Within r2SCAN, Y2CTe [R-3m] is found to have a volume of 22.4 Å³ per atom.
Within r2SCAN, Hf2PbS [P-6m2] is found to have a volume of 20.2 Å³ per atom.